Calculations on CoNi7Al8 (Pmmm, no. 47) (+1% (001) biaxial strain, out-of-plane dimension fixed) with DFT (PBE) yield a magnetic moment of 0.04 μB/atom.

With DFT-LDA, we obtain for CoNi (P6_3/mmc, no. 194) (using the CoCu cell parameters) a magnetic moment of 1.16 μB/atom. In the lab, unstrained Co0.5Ni0.5 (alloy, Fm-3m) shows a saturation moment per atom of 1.14 μB.